Relaxed structures from a DFT study of Pt on Al's site in GaAlSb2 (P-4m2)

They can include metastable forms and reference structures, such as a clean host or a free molecule. Learned potentials proposed many of the starting structures, and made any amorphous part.

A periodic cell (Al23Ga24PtSb48, charge +2, atomic moments summing to 0.6 μB), relaxed in r2SCAN+rVV10:
96
Lattice="8.6766 0 -12.2576 4.3383 13.0149 -6.1288 8.6766 4.3383 12.2576" pbc="T T T"
Sb 15.193 13.035 -13.865
Sb 10.838 8.675 -13.782
Sb 10.832 13.001 -13.79
Ga 13.006 8.685 -12.277
Ga 13.001 13.056 -12.299
Ga 8.701 4.356 -12.246
Sb 13.035 10.858 -10.771
Sb 17.349 15.195 -10.751
Sb 8.775 2.177 -10.679
Sb 8.661 6.53 -10.748
Sb 13.019 6.509 -10.729
Sb 8.669 10.858 -10.736
Al 6.531 2.173 -9.162
Pt 10.871 2.176 -9.16
Al 10.828 6.532 -9.228
Al 15.185 10.848 -9.211
Al 10.846 10.863 -9.222
Al 15.186 15.172 -9.199
Sb 10.785 4.307 -7.712
Sb 6.481 4.352 -7.658
Sb 6.495 8.677 -7.655
Sb 10.853 8.682 -7.663
Sb 15.192 8.681 -7.668
Sb 6.509 13.017 -7.659
Sb 10.865 13.014 -7.66
Sb 15.191 13.007 -7.661
Ga 12.998 4.317 -6.177
Ga 8.626 4.344 -6.133
Ga 8.67 8.672 -6.148
Ga 13.025 8.678 -6.149
Ga 4.37 13.013 -6.11
Ga 8.673 12.993 -6.147
Ga 13.028 13.008 -6.135
Ga 17.348 13.01 -6.129
Sb 4.331 2.18 -4.618
Sb 8.686 2.179 -4.622
Sb 4.332 6.511 -4.61
Sb 8.673 6.505 -4.608
Sb 13.002 6.504 -4.64
Sb 4.329 10.838 -4.611
Sb 8.693 10.834 -4.617
Sb 13.03 10.837 -4.611
Sb 17.358 10.844 -4.612
Sb 12.988 15.182 -4.623
Sb 17.335 15.185 -4.617
Al 6.493 2.166 -3.077
Al 6.485 6.496 -3.062
Al 10.852 6.491 -3.081
Al 15.182 6.49 -3.086
Al 6.508 10.816 -3.1
Al 10.862 10.824 -3.077
Al 15.204 10.835 -3.062
Al 19.517 10.853 -3.069
Al 15.164 15.18 -3.072
Al 19.506 15.175 -3.081
Al 10.826 15.175 -3.047
Sb 2.167 4.336 -1.532
Sb 6.497 4.312 -1.509
Sb 10.848 4.33 -1.534
Sb 15.196 4.349 -1.511
Sb 6.514 8.662 -1.515
Sb 10.858 8.659 -1.535
Sb 15.187 8.652 -1.517
Sb 10.857 12.996 -1.535
Sb 15.176 13.012 -1.533
Ga 4.298 4.344 0.02
Ga 8.68 4.336 -0.012
Ga 13.02 4.334 -0.009
Ga 8.692 8.666 -0.014
Ga 13.022 8.673 -0.004
Ga 8.691 13.039 -0.03
Ga 13.025 13.019 0.002
Ga 17.343 13.042 -0.018
Sb 4.254 2.124 1.537
Sb 8.703 6.502 1.513
Sb 13.05 6.506 1.508
Sb 8.664 10.849 1.487
Sb 13.006 10.849 1.507
Sb 13.01 15.193 1.516
Al 10.836 10.859 3.038
Al 6.528 6.513 3.051
Al 10.872 6.504 3.062
Al 15.168 10.855 3.05
Al 10.855 15.186 3.063
Al 15.18 15.182 3.06
Sb 6.5 4.341 4.592
Sb 10.839 4.334 4.595
Sb 10.832 8.685 4.58
Sb 10.829 13.016 4.594
Ga 8.681 4.343 6.126
Ga 12.996 4.345 6.127
Ga 8.676 8.68 6.118
Ga 12.98 8.69 6.123
Ga 12.997 13.006 6.112
Sb 8.674 6.517 7.64
Al 10.839 6.505 9.185

A periodic cell (Al23Ga24PtSb48, atomic moments summing to 0.6 μB), relaxed in r2SCAN+rVV10 with forces of up to 0.11 eV/Å left:
96
Lattice="8.6766 0 -12.2576 4.3383 13.0149 -6.1288 8.6766 4.3383 12.2576" pbc="T T T"
Al 10.846 6.509 -15.319
Al 10.845 10.855 -15.317
Sb 10.845 8.678 -13.78
Sb 10.872 13.03 -13.788
Sb 15.257 13.089 -13.799
Ga 8.681 8.68 -12.253
Ga 13.015 8.658 -12.258
Ga 13.065 13.02 -12.285
Ga 8.693 0.05 -12.23
Sb 13.022 10.843 -10.752
Sb 8.75 2.244 -10.734
Sb 8.669 6.502 -10.743
Sb 13.011 6.48 -10.738
Sb 8.678 10.851 -10.734
Sb 17.365 15.172 -10.739
Al 6.548 2.187 -9.202
Pt 10.817 2.174 -9.187
Al 6.506 6.51 -9.193
Al 10.838 6.474 -9.201
Al 10.855 10.836 -9.208
Al 15.183 10.833 -9.199
Al 15.193 15.175 -9.202
Sb 10.802 4.277 -7.683
Sb 10.852 8.666 -7.658
Sb 15.184 8.658 -7.663
Sb 6.504 13.016 -7.652
Sb 10.853 13.011 -7.659
Sb 15.196 13.003 -7.659
Sb 6.503 4.346 -7.646
Sb 6.508 8.68 -7.648
Ga 12.979 4.31 -6.16
Ga 4.355 0.004 -6.138
Ga 4.333 4.335 -6.121
Ga 8.665 4.34 -6.12
Ga 4.343 8.689 -6.116
Ga 8.685 8.668 -6.137
Ga 13.02 8.667 -6.135
Ga 8.682 13.004 -6.146
Ga 13.025 13.011 -6.143
Ga 17.358 13.009 -6.124
Sb 4.337 2.162 -4.603
Sb 8.683 2.162 -4.61
Sb 4.338 6.508 -4.604
Sb 8.672 6.516 -4.595
Sb 13.007 6.486 -4.626
Sb 8.68 10.841 -4.619
Sb 13.015 10.839 -4.622
Sb 17.354 10.834 -4.605
Sb 4.342 10.871 -4.599
Sb 12.996 15.169 -4.612
Sb 17.347 15.175 -4.602
Al 6.513 2.164 -3.074
Al 6.501 6.511 -3.057
Al 10.849 6.5 -3.067
Al 15.173 6.499 -3.072
Al 10.85 10.838 -3.073
Al 6.521 10.882 -3.068
Al 15.177 10.856 -3.077
Al 10.805 15.159 -3.072
Al 15.171 15.184 -3.065
Sb 15.153 8.681 -1.556
Sb 2.164 4.337 -1.527
Sb 6.503 4.332 -1.519
Sb 10.852 4.326 -1.529
Sb 15.191 4.346 -1.509
Sb 6.507 8.702 -1.525
Sb 10.845 8.668 -1.528
Sb 10.86 12.999 -1.52
Sb 15.191 13.014 -1.523
Ga 4.322 4.292 0.012
Ga 8.679 4.326 -0.008
Ga 13.017 4.335 0.006
Ga 8.678 8.666 -0.003
Ga 13.008 8.669 -0.002
Ga 17.325 8.693 -0.04
Ga 8.703 12.989 0.014
Ga 13.025 13.006 0.001
Sb 8.681 6.49 1.515
Sb 13.03 6.502 1.527
Sb 8.687 10.818 1.537
Sb 13.013 10.836 1.522
Sb 13.013 15.177 1.518
Sb 4.243 2.125 1.553
Al 6.506 6.487 3.056
Al 10.851 6.508 3.063
Al 10.852 10.842 3.075
Al 10.852 15.19 3.074
Al 15.181 15.186 3.063
Sb 6.492 4.316 4.595
Sb 10.848 4.337 4.605
Sb 10.845 8.67 4.612
Sb 10.851 13.015 4.611
Ga 8.667 4.331 6.121
Ga 8.67 8.668 6.129
Sb 8.669 6.496 7.649
Al 10.84 6.508 9.193

A periodic cell (Al23Ga24PtSb48, charge -1), relaxed in r2SCAN+rVV10:
96
Lattice="8.6766 0 -12.2576 4.3383 13.0149 -6.1288 8.6766 4.3383 12.2576" pbc="T T T"
Al 10.871 10.87 -15.329
Sb 10.863 8.684 -13.799
Sb 10.905 13.055 -13.81
Sb 15.361 13.139 -13.787
Ga 8.697 8.683 -12.274
Ga 13.124 13.066 -12.328
Ga 8.708 0.111 -12.233
Ga 13.016 8.651 -12.246
Sb 8.791 2.32 -10.765
Sb 8.677 6.507 -10.763
Sb 8.697 10.86 -10.763
Sb 13.046 10.861 -10.786
Sb 12.983 6.452 -10.737
Sb 17.372 15.183 -10.728
Al 6.596 2.211 -9.24
Pt 10.833 2.172 -9.202
Al 10.816 6.414 -9.174
Al 6.521 6.51 -9.201
Al 10.883 10.82 -9.242
Al 15.177 10.835 -9.192
Al 15.191 15.182 -9.203
Sb 6.517 4.348 -7.651
Sb 10.841 8.643 -7.686
Sb 6.522 8.688 -7.669
Sb 15.164 8.655 -7.666
Sb 6.513 13.008 -7.676
Sb 10.885 12.986 -7.715
Sb 15.194 13.014 -7.657
Sb 10.701 4.219 -7.643
Ga 4.377 0.017 -6.161
Ga 12.909 4.307 -6.174
Ga 8.722 12.967 -6.21
Ga 4.353 4.344 -6.13
Ga 8.638 4.396 -6.06
Ga 4.369 8.726 -6.116
Ga 8.687 8.67 -6.136
Ga 12.992 8.659 -6.143
Ga 13.014 13.021 -6.149
Ga 17.365 13.017 -6.135
Sb 4.345 2.173 -4.614
Sb 8.68 2.178 -4.612
Sb 4.348 6.53 -4.616
Sb 8.644 6.547 -4.55
Sb 12.983 6.482 -4.63
Sb 8.682 10.838 -4.635
Sb 12.992 10.848 -4.639
Sb 17.353 10.841 -4.62
Sb 4.372 10.915 -4.605
Sb 12.974 15.172 -4.6
Sb 17.359 15.186 -4.606
Al 6.516 2.168 -3.074
Al 10.836 6.509 -3.053
Al 15.153 6.5 -3.09
Al 10.837 10.846 -3.073
Al 15.161 10.867 -3.11
Al 10.755 15.139 -3.087
Al 15.17 15.187 -3.08
Al 6.478 6.523 -3.019
Al 6.546 10.931 -3.046
Sb 15.117 8.699 -1.593
Sb 2.15 4.34 -1.547
Sb 6.463 4.322 -1.501
Sb 10.833 4.331 -1.52
Sb 15.202 4.355 -1.511
Sb 6.499 8.719 -1.518
Sb 10.827 8.68 -1.518
Sb 10.858 12.999 -1.509
Sb 15.198 13.017 -1.538
Ga 17.281 8.719 -0.093
Ga 4.271 4.228 0.048
Ga 8.65 4.32 -0.004
Ga 13.016 4.341 -0.007
Ga 8.665 8.666 0.014
Ga 12.997 8.674 -0.006
Ga 13.033 13.006 -0.013
Ga 8.731 12.962 0.076
Sb 4.215 2.002 1.52
Sb 8.671 6.488 1.526
Sb 13.046 6.51 1.522
Sb 13.025 10.843 1.522
Sb 13.018 15.177 1.508
Sb 8.708 10.8 1.585
Al 15.197 15.191 3.035
Al 6.484 6.474 3.055
Al 10.86 6.505 3.053
Al 10.881 10.836 3.099
Al 10.858 15.199 3.073
Sb 6.449 4.301 4.592
Sb 10.848 4.337 4.598
Sb 10.854 8.661 4.62
Sb 10.871 13.028 4.617
Ga 8.645 4.325 6.099
Ga 8.66 8.667 6.114
Sb 8.658 6.494 7.636
Al 10.84 6.503 9.174
Al 10.853 10.849 9.177

A periodic cell (Al23Ga24PtSb48, charge -2, atomic moments summing to 0.6 μB), relaxed in r2SCAN+rVV10:
96
Lattice="8.6766 0 -12.2576 4.3383 13.0149 -6.1288 8.6766 4.3383 12.2576" pbc="T T T"
Al 10.877 10.854 -15.318
Sb 15.219 13.162 -13.895
Sb 10.852 8.675 -13.777
Sb 10.87 13.036 -13.794
Ga 13.095 13.033 -12.324
Ga 8.685 8.658 -12.241
Ga 13.02 8.657 -12.24
Sb 13.03 10.854 -10.763
Sb 17.346 15.183 -10.772
Sb 8.709 2.146 -10.686
Sb 8.692 6.48 -10.726
Sb 12.987 6.473 -10.73
Sb 8.68 10.849 -10.738
Pt 10.834 2.243 -9.256
Al 6.522 6.502 -9.186
Al 10.871 10.84 -9.216
Al 15.185 10.84 -9.2
Al 6.513 10.865 -9.181
Al 10.841 6.446 -9.141
Sb 10.832 4.239 -7.656
Sb 6.534 4.325 -7.657
Sb 10.848 8.674 -7.666
Sb 15.18 8.674 -7.651
Sb 10.87 13.008 -7.69
Sb 15.199 13.018 -7.663
Sb 6.517 8.681 -7.649
Sb 6.509 13.021 -7.628
Ga 4.363 0.005 -6.142
Ga 4.365 4.333 -6.138
Ga 8.717 4.388 -6.127
Ga 12.956 4.375 -6.134
Ga 4.352 8.687 -6.11
Ga 8.69 8.689 -6.118
Ga 13.005 8.686 -6.127
Ga 13.024 13.031 -6.149
Ga 17.365 13.013 -6.129
Ga 8.718 13.06 -6.138
Sb 4.347 2.168 -4.601
Sb 8.686 2.179 -4.643
Sb 4.34 6.501 -4.6
Sb 8.659 6.537 -4.576
Sb 13.021 6.534 -4.587
Sb 17.36 10.843 -4.597
Sb 4.357 10.875 -4.618
Sb 8.676 10.87 -4.627
Sb 13.006 10.867 -4.617
Sb 13.049 15.189 -4.606
Sb 17.383 15.187 -4.606
Al 2.175 2.165 -3.051
Al 6.538 2.172 -3.081
Al 10.847 2.171 -3.092
Al 10.843 6.53 -3.06
Al 15.177 6.524 -3.052
Al 6.52 10.909 -3.056
Al 10.833 10.868 -3.068
Al 15.172 10.853 -3.073
Al 10.851 15.177 -3.1
Al 15.212 15.186 -3.068
Al 2.177 6.486 -3.041
Al 6.501 6.519 -3.038
Sb 15.163 4.324 -1.555
Sb 2.164 4.322 -1.49
Sb 6.494 4.332 -1.52
Sb 10.842 4.341 -1.539
Sb 6.497 8.707 -1.525
Sb 10.83 8.698 -1.518
Sb 15.178 8.695 -1.522
Sb 10.847 13.029 -1.514
Sb 15.194 13.017 -1.519
Ga 8.675 4.334 -0.013
Ga 13.01 4.342 -0.014
Ga 17.316 4.395 -0.002
Ga 17.329 8.616 0.032
Ga 8.661 8.68 0.01
Ga 13.004 8.677 -0.004
Ga 8.627 13.007 -0.039
Ga 13.014 13.009 -0.001
Ga 4.335 4.248 0.055
Sb 8.647 6.501 1.524
Sb 12.976 6.508 1.52
Sb 13.024 10.842 1.531
Sb 8.685 10.85 1.528
Sb 13.018 15.181 1.526
Sb 4.298 2.102 1.599
Al 15.182 6.513 3.012
Al 10.819 15.175 3.038
Al 6.477 6.492 3.069
Al 10.816 6.505 3.061
Al 10.851 10.842 3.071
Sb 6.476 4.32 4.607
Sb 10.845 4.338 4.611
Sb 10.853 8.672 4.614
Sb 10.861 13.018 4.608
Ga 8.652 4.334 6.118
Ga 8.676 8.671 6.134
Sb 8.676 6.501 7.66

A periodic cell (Al23Ga24PtSb48, atomic moments summing to 0.6 μB), relaxed in r2SCAN+rVV10:
96
Lattice="8.6766 0 -12.2576 4.3383 13.0149 -6.1288 8.6766 4.3383 12.2576" pbc="T T T"
Al 10.84 6.503 -15.315
Al 10.855 10.854 -15.329
Sb 15.29 13.061 -13.908
Sb 10.842 8.681 -13.785
Sb 10.861 13.034 -13.801
Ga 13.085 13.084 -12.357
Ga 13.004 8.666 -12.255
Ga 8.698 0.068 -12.214
Sb 13.049 10.88 -10.801
Sb 17.358 15.194 -10.752
Sb 8.783 2.214 -10.658
Sb 8.662 6.523 -10.746
Sb 12.992 6.48 -10.723
Sb 8.679 10.867 -10.743
Al 6.535 2.193 -9.208
Al 10.812 6.512 -9.197
Al 15.183 10.841 -9.208
Al 10.872 10.861 -9.243
Al 15.191 15.173 -9.208
Pt 10.897 2.236 -9.14
Sb 6.484 4.35 -7.653
Sb 10.753 4.328 -7.668
Sb 6.506 8.686 -7.66
Sb 10.85 8.687 -7.677
Sb 15.169 8.666 -7.668
Sb 10.88 13.009 -7.687
Sb 15.195 13.009 -7.658
Sb 6.505 13.017 -7.649
Ga 12.939 4.336 -6.17
Ga 8.704 12.975 -6.171
Ga 4.348 0.019 -6.143
Ga 8.625 4.383 -6.108
Ga 4.341 8.701 -6.129
Ga 8.678 8.662 -6.144
Ga 13.004 8.668 -6.139
Ga 13.028 13.011 -6.138
Ga 17.36 13.013 -6.128
Sb 4.331 2.185 -4.611
Sb 8.688 2.188 -4.631
Sb 4.331 6.525 -4.602
Sb 8.643 6.522 -4.569
Sb 13.003 6.502 -4.615
Sb 8.697 10.822 -4.63
Sb 13.018 10.843 -4.616
Sb 17.351 10.843 -4.606
Sb 4.349 10.874 -4.609
Sb 13.002 15.181 -4.611
Sb 17.35 15.186 -4.604
Al 6.508 2.167 -3.083
Al 10.839 6.494 -3.068
Al 15.167 6.499 -3.067
Al 6.53 10.83 -3.09
Al 10.853 10.831 -3.072
Al 15.184 10.84 -3.066
Al 10.826 15.154 -3.061
Al 15.177 15.185 -3.067
Al 6.469 6.493 -3.023
Sb 2.148 4.326 -1.516
Sb 6.457 4.298 -1.481
Sb 10.84 4.325 -1.528
Sb 15.199 4.346 -1.507
Sb 6.499 8.673 -1.504
Sb 10.837 8.666 -1.527
Sb 15.167 8.67 -1.525
Sb 10.871 12.995 -1.518
Sb 15.181 13.015 -1.529
Ga 8.663 4.327 -0.009
Ga 13.016 4.336 -0.006
Ga 8.675 8.666 0.004
Ga 13 8.673 -0.006
Ga 17.329 8.676 0.012
Ga 8.694 13.018 -0.018
Ga 13.025 13.011 0.007
Ga 17.349 13.036 -0.01
Ga 4.261 4.259 0.077
Sb 8.675 6.497 1.522
Sb 13.025 6.511 1.519
Sb 8.679 10.846 1.517
Sb 13.012 10.845 1.522
Sb 13.01 15.189 1.519
Sb 4.269 2.019 1.581
Al 6.499 6.485 3.058
Al 10.852 6.504 3.06
Al 10.847 10.85 3.063
Al 15.176 10.851 3.06
Al 10.843 15.195 3.064
Al 15.182 15.197 3.058
Sb 6.467 4.32 4.6
Sb 10.84 4.341 4.606
Sb 10.827 8.679 4.6
Sb 10.848 13.023 4.604
Ga 8.652 4.334 6.114
Ga 8.657 8.671 6.122
Ga 12.992 8.695 6.13
Sb 8.66 6.505 7.647
Al 10.835 6.5 9.189

A periodic cell (Al11Ga12PtSb24, charge +2, net moment 1 μB), relaxed in HSE06:
48
Lattice="-4.3383 -8.6766 -6.1288 4.3383 -8.6766 6.1288 -8.6766 4.3383 6.1288" pbc="T T T"
Al -6.57 -6.48 -3.015
Pt -2.163 -6.505 -3.044
Sb -2.169 -8.676 -1.609
Sb -2.195 -4.352 -1.6
Sb -2.159 -13.016 -1.493
Sb -6.515 -8.675 -1.549
Sb -6.555 -4.287 -1.497
Ga -4.35 -8.651 -0.043
Ga -4.364 -4.356 -0.031
Ga -12.988 -4.324 0.019
Ga -8.726 -4.342 0.046
Sb -4.328 -10.828 1.5
Sb -0.034 -10.821 1.531
Sb -8.648 -6.528 1.526
Sb -4.33 -6.509 1.51
Sb -0.021 -6.516 1.53
Sb -4.317 -2.17 1.502
Sb -0.025 -2.178 1.49
Sb -8.697 -2.161 1.65
Sb 0.025 -15.156 1.659
Al -10.845 -6.559 2.979
Al -6.494 -10.815 3.053
Al -2.197 -10.805 3.076
Al -6.489 -6.505 3.069
Al -2.185 -6.504 3.074
Al -6.449 -2.187 3.097
Al -2.167 -2.176 3.056
Sb -6.504 -12.972 4.612
Sb -6.496 -8.675 4.621
Sb -2.192 -8.667 4.642
Sb -6.479 -4.352 4.616
Sb -2.167 -4.335 4.592
Sb -6.49 0.004 4.598
Sb 2.164 -8.646 4.657
Ga -0.019 -8.661 6.144
Ga -8.646 -8.645 6.144
Ga -8.677 -4.311 6.075
Ga -4.312 -4.324 6.134
Ga -0.01 -4.322 6.12
Ga -8.679 -0.043 6.067
Ga -4.328 -0.022 6.123
Ga -4.366 -8.651 6.177
Sb -4.317 -6.485 7.683
Sb -0.015 -6.482 7.655
Sb -4.334 -2.167 7.668
Al -6.514 -6.438 9.142
Al -2.158 -6.488 9.223
Al -6.512 -2.16 9.17

A periodic cell (Al11Ga12PtSb24, charge +1), relaxed in HSE06:
48
Lattice="-4.3383 -8.6766 -6.1288 4.3383 -8.6766 6.1288 -8.6766 4.3383 6.1288" pbc="T T T"
Ga -4.335 -8.634 -6.079
Al -6.687 -6.485 -3.023
Sb -2.161 -8.602 -1.666
Sb -2.187 -4.44 -1.661
Sb -6.522 -8.685 -1.559
Sb -2.166 -13.015 -1.499
Sb -6.564 -4.297 -1.502
Ga -4.327 -8.644 -0.078
Ga -4.337 -4.385 -0.074
Ga 0.005 -13.027 0.05
Ga -8.652 -8.704 0.011
Ga -8.699 -4.309 0.097
Sb -4.341 -10.82 1.482
Sb -0.056 -10.819 1.507
Sb -8.622 -6.532 1.539
Sb -4.338 -6.52 1.506
Sb -0.022 -6.522 1.521
Sb -4.232 -2.191 1.453
Sb 0.014 -2.196 1.464
Sb -0.114 -15.167 1.721
Sb -8.558 -2.168 1.739
Pt -10.846 -2.174 2.902
Al 2.13 -10.809 3.014
Al -10.825 -6.539 2.985
Al -2.119 -2.181 3.035
Al -6.485 -10.823 3.074
Al -2.211 -10.818 3.065
Al -6.474 -6.529 3.101
Al -2.188 -6.515 3.064
Al -6.306 -2.197 3.08
Sb -2.207 -8.679 4.632
Sb 2.159 -8.659 4.642
Sb -6.459 -4.353 4.615
Sb -2.171 -4.339 4.579
Sb -6.464 -0.014 4.598
Sb -6.498 -12.967 4.658
Sb -6.493 -8.698 4.666
Ga -8.689 -4.306 6.045
Ga -8.689 -0.061 6.031
Ga -0.027 -8.662 6.13
Ga -4.307 -4.334 6.146
Ga -0.022 -4.327 6.116
Ga -4.348 -8.696 6.228
Sb -0.101 -6.488 7.65
Sb -4.342 -6.492 7.697
Sb -4.326 -2.177 7.683
Al -6.519 -2.165 9.169
Al -2.204 -6.481 9.258

A periodic cell (Al11Ga12PtSb24, net moment 1 μB), relaxed in HSE06:
48
Lattice="-4.3383 -8.6766 -6.1288 4.3383 -8.6766 6.1288 -8.6766 4.3383 6.1288" pbc="T T T"
Al -6.605 -6.503 -3.072
Sb -2.153 -8.524 -1.566
Sb -2.167 -4.498 -1.583
Sb -2.182 -12.975 -1.541
Sb -6.507 -8.667 -1.536
Sb -6.531 -4.332 -1.523
Ga -0.009 -17.312 0.017
Ga -0.028 -13.043 0.008
Ga -8.666 -8.675 0.01
Ga -4.319 -8.662 -0.025
Ga -4.329 -4.376 -0.037
Ga -8.673 -4.296 0.058
Sb -0.028 -10.858 1.503
Sb -4.34 -10.843 1.514
Sb -8.647 -6.499 1.543
Sb -4.351 -6.514 1.534
Sb 0.005 -6.514 1.536
Sb -4.263 -2.182 1.489
Sb 0.009 -2.159 1.488
Sb -0.069 -15.162 1.619
Sb -8.625 -2.152 1.661
Pt -10.87 -2.176 2.929
Al -10.839 -6.438 3.029
Al -6.496 -10.837 3.082
Al -2.179 -10.844 3.063
Al -6.496 -6.516 3.108
Al -2.174 -6.505 3.06
Al 2.167 -6.503 3.062
Al -6.399 -2.179 3.055
Al -2.131 -2.165 3.059
Sb -6.497 -12.995 4.64
Sb -6.506 -8.692 4.644
Sb -2.181 -8.677 4.597
Sb 2.166 -8.709 4.599
Sb -6.49 -4.331 4.614
Sb -2.18 -4.337 4.592
Sb -6.485 -0.006 4.599
Ga -0.01 -8.679 6.116
Ga -8.686 -4.325 6.107
Ga -4.334 -4.334 6.146
Ga -0.014 -4.332 6.118
Ga -8.683 -0.033 6.087
Ga -4.328 -8.711 6.173
Sb -0.069 -6.505 7.642
Sb -4.344 -6.515 7.668
Sb -4.33 -2.164 7.673
Al -6.532 -6.574 9.156
Al -2.196 -6.495 9.226

A periodic cell (Al11Ga12PtSb24, charge -1), relaxed in HSE06:
48
Lattice="-4.3383 -8.6766 -6.1288 4.3383 -8.6766 6.1288 -8.6766 4.3383 6.1288" pbc="T T T"
Al -6.515 -6.52 -3.129
Sb -2.205 -12.938 -1.585
Sb -6.485 -4.368 -1.566
Sb -6.507 -8.65 -1.522
Sb -2.154 -8.456 -1.499
Sb -2.218 -4.545 -1.481
Ga -0.018 -17.308 -0.024
Ga -0.058 -13.055 -0.033
Ga -4.319 -8.654 0.009
Ga -0.013 -8.669 0.018
Ga -8.635 -4.309 -0.031
Ga -4.353 -4.323 0.03
Ga -0.04 -4.332 -0.002
Sb 0.003 -15.171 1.535
Sb -4.344 -10.852 1.526
Sb -0.012 -10.885 1.49
Sb -8.68 -6.483 1.518
Sb 0.006 -6.498 1.544
Sb -4.319 -2.138 1.545
Sb -0.003 -2.125 1.506
Sb -4.373 -6.496 1.558
Sb -8.711 -2.206 1.552
Al 2.14 -11.004 3.05
Al -10.851 -6.345 3.048
Pt -10.87 -2.155 2.979
Al -6.524 -2.162 3.019
Al -6.518 -10.854 3.063
Al -2.159 -10.862 3.052
Al -6.534 -6.51 3.095
Al -2.178 -6.497 3.06
Al 2.16 -6.505 3.07
Al -2.153 -2.143 3.075
Sb -6.503 -13.026 4.598
Sb -6.529 -8.695 4.607
Sb -2.174 -8.679 4.571
Sb 2.164 -8.749 4.557
Sb -6.531 -4.318 4.594
Sb -2.196 -4.331 4.598
Sb -6.538 -0.004 4.592
Ga -4.334 -8.748 6.121
Ga -0.001 -8.681 6.102
Ga -4.374 -4.352 6.133
Ga -0.016 -4.329 6.113
Ga -4.361 0.012 6.117
Sb -4.368 -6.554 7.639
Sb -0.038 -6.509 7.634
Sb -4.353 -2.167 7.65
Al -2.203 -6.513 9.182

A periodic cell (Al11Ga12PtSb24, charge -2, net moment 1 μB), relaxed in HSE06:
48
Lattice="-4.3383 -8.6766 -6.1288 4.3383 -8.6766 6.1288 -8.6766 4.3383 6.1288" pbc="T T T"
Al -6.5 -6.523 -3.129
Al -2.178 -10.74 -3.03
Sb -2.204 -12.981 -1.567
Sb -6.481 -4.376 -1.554
Sb -6.503 -8.655 -1.515
Sb -2.178 -8.524 -1.539
Sb -2.176 -4.496 -1.54
Ga -0.059 -13.084 0
Ga -4.302 -8.691 0.007
Ga -0.059 -8.701 0.002
Ga -8.634 -4.293 0
Ga -4.302 -4.32 -0.006
Ga -0.059 -4.305 0.004
Sb 0.027 -15.197 1.549
Sb -4.359 -10.869 1.547
Sb -0.004 -10.894 1.504
Sb -8.691 -6.485 1.533
Sb -4.364 -6.5 1.529
Sb 0.006 -6.505 1.508
Sb -4.322 -2.153 1.545
Sb 0.013 -2.126 1.528
Sb -8.717 -2.178 1.559
Al -2.169 -6.498 3.038
Pt -10.859 -2.172 2.994
Al -6.529 -2.156 3.022
Al 2.133 -10.961 3.089
Al -6.527 -10.867 3.089
Al -2.159 -10.874 3.058
Al -6.522 -6.516 3.085
Al 2.146 -6.51 3.064
Al -2.152 -2.141 3.073
Sb -6.513 -13.035 4.624
Sb -6.529 -8.691 4.617
Sb -2.168 -8.672 4.558
Sb 2.15 -8.722 4.557
Sb -6.545 -4.322 4.593
Sb -2.201 -4.335 4.594
Sb -6.544 -0.003 4.602
Ga -4.319 -8.744 6.128
Ga -0.008 -8.684 6.111
Ga 4.294 -8.631 6.127
Ga -4.382 -4.357 6.134
Ga -0.022 -4.342 6.123
Ga -4.359 0.02 6.123
Sb -4.38 -6.547 7.649
Sb -0.042 -6.517 7.648
Sb -4.352 -2.167 7.652
Al -2.21 -6.51 9.193

A periodic cell (Al11Ga12PtSb24, charge -3), relaxed in HSE06:
48
Lattice="-4.3383 -8.6766 -6.1288 4.3383 -8.6766 6.1288 -8.6766 4.3383 6.1288" pbc="T T T"
Al -6.44 -6.518 -3.129
Al -2.152 -10.803 -2.979
Sb -2.146 -8.595 -1.573
Sb -2.129 -4.418 -1.578
Sb -2.18 -13.022 -1.536
Sb -6.469 -8.648 -1.503
Sb -6.444 -4.378 -1.538
Ga -0.028 -17.292 0.036
Ga -0.029 -13.11 0.037
Ga -4.244 -8.713 -0.001
Ga -0.059 -8.73 0.001
Ga -8.667 -8.643 0.002
Ga -8.601 -4.273 0.026
Ga -4.236 -4.304 -0.021
Ga -0.057 -4.268 0.015
Sb 0.029 -10.902 1.532
Sb -4.321 -6.502 1.511
Sb 0.029 -6.5 1.48
Sb 0.121 -15.205 1.589
Sb -4.34 -10.874 1.567
Sb -8.672 -6.483 1.551
Sb -8.728 -2.168 1.588
Sb -4.308 -2.147 1.558
Sb 0.046 -2.12 1.567
Al -2.133 -6.498 3.031
Al -6.522 -2.144 3.03
Al -6.506 -10.867 3.11
Al -2.133 -10.882 3.071
Al 2.154 -10.89 3.136
Al -6.482 -6.513 3.075
Al 2.158 -6.505 3.06
Pt -10.812 -2.17 3.071
Al -2.132 -2.13 3.085
Sb -6.494 -13.032 4.647
Sb -6.503 -8.679 4.625
Sb -2.147 -8.667 4.562
Sb 2.167 -8.675 4.578
Sb -6.527 -4.321 4.596
Sb -2.173 -4.335 4.597
Sb -6.525 0.003 4.62
Ga 0.007 -8.674 6.127
Ga -4.359 -4.354 6.136
Ga -0.004 -4.353 6.145
Ga -4.293 -8.744 6.153
Sb -4.365 -6.53 7.665
Sb -0.016 -6.519 7.677
Sb -4.326 -2.163 7.658
Al -2.194 -6.502 9.212
